{"compound": "RhIn4", "space_group": "P4/mmm", "system": "(001) surface, 17.9 Å film", "method": "DFT (PBEsol)", "γ_surf [J m-2]": 0.6}
{"compound": "MgHgZn2Te4", "space_group": "#82", "system": "Ga on the Zn site (GaZn) (site 1 of 2), 1/8 substitution", "method": "HSE06 hybrid DFT", "calculated largest eigenvalue gap in the neighborhood of the Fermi level [eV]": 1.328, "calculated E_LUMO − E_HOMO [eV]": 0.000}
{"compound": "wurtzite MgSe", "space_group": "#186", "system": "Ir on the Mg site (IrMg), x_Ir = 6.25%", "method": "SCAN+rVV10", "total magnetization of the cell [Bohr magnetons]": 3, "maximum spin magnetic moment on a single atom [Bohr magnetons]": 1.825}
{"compound": "Ti3Ni3GeSi2", "space_group": "P-62m", "system": "(10-10) surface, 21.0 Å film", "method": "DFT (PBEsol)", "work function [eV]": 3.7}
{"compound": "BaLaAsSe", "space_group": "#160", "method": "HSE06 hybrid DFT", "average volume per atom [Å^3/atom]": 33}
{"compound": "HfRu2Ge", "space_group": "Fm-3m", "system": "(110) surface, 6.6 Å film", "method": "DFT (PBEsol)", "remark": "doubtful", "D(E) averaged from about 0.2 eV below to about 0.2 eV above E_F [states/eV per atom]": 0.716}
{"compound": "Li2MgZnN2", "space_group": "R3m", "method": "PET-OMat-S (machine-learned potential)", "isotropic shear modulus μ (Hill approximation) [GPa]": 79.49, "Young's modulus (Voigt–Reuss–Hill average) [GPa]": 190.6, "C11 [GPa]": 206.8, "C12 [GPa]": 47.18, "C13 [GPa]": 62.91, "C33 [GPa]": 190.7}
{"compound": "Ta5W5Mo2", "space_group": "#12", "system": "neutral Ta vacancy (VTa) (next to 2 Mo, 2 Ta and 4 W), 36-atom supercell, elemental reference states", "method": "PET-OMAD-S (machine-learned potential)", "defect formation energy [eV]": 3.7}
{"compound": "SrY2Sn9", "space_group": "#123", "system": "neutral Sn vacancy (VSn) (site 3 of 4), 24-atom supercell", "method": "r2SCAN meta-GGA", "D(E) averaged from about 0.4 eV below to about 0.4 eV above E_F [states/eV per atom]": 0.476}
{"compound": "Sc6Au5Ga", "space_group": "#12", "system": "neutral N interstitial (N(i)), 36-atom supercell, elemental reference states", "method": "PET-OMat-S (machine-learned potential)", "defect formation energy [eV]": -1.3}
{"compound": "Fe5Co3Ni2", "space_group": "#12", "method": "MACE-MPA-0 (machine-learned potential)", "isotropic shear modulus μ (Hill approximation) [GPa]": 71.44, "Young's modulus (Voigt–Reuss–Hill average) [GPa]": 190.3, "Poisson's ratio (Voigt–Reuss–Hill average)": 0.332, "longitudinal sound speed in the polycrystalline material [km s⁻¹]": 5.907, "transverse acoustic velocity v_T in polycrystalline form [km s⁻¹]": 2.961, "Θ_D (elastic) [K]": 435.8}
{"compound": "LaFeIrSi2", "space_group": "#119", "system": "Ca on the La site (CaLa), 1/5 substitution", "method": "r²SCAN+rVV10+SOC", "remark": "doubtful: it includes the strain energy of another functional's geometry", "substitution energy E_sub [eV]": 0.8}
{"compound": "Hf4CoBi2", "space_group": "I4/mcm", "method": "HSE06 hybrid DFT", "calculated band gap [eV]": 0.0}
{"compound": "Cd4Hg3SeTe6", "space_group": "#1", "method": "HSE06 hybrid DFT", "calculated largest eigenvalue gap in the neighborhood of the Fermi level [eV]": 0.633, "calculated E_LUMO − E_HOMO [eV]": 0.633}
{"compound": "Ba4Ru4AsP3F4", "space_group": "I4mm", "method": "r2SCAN meta-GGA", "formation energy [eV per atom]": -2.2}
{"compound": "Mn2Co3Ga", "space_group": "#164", "system": "neutral antisite Mn on the Co sublattice (MnCo) (next to 3 Ga and 5 Mn), 36-atom supercell", "method": "SOGGA", "remark": "doubtful", "D(E) averaged from about 0.4 eV below to about 0.4 eV above E_F [states/eV per atom]": 0.686, "spin polarization P close to the Fermi level [%]": 70.30, "total magnetization of the cell [Bohr magnetons]": 46.01, "maximum spin magnetic moment on a single atom [Bohr magnetons]": 2.698}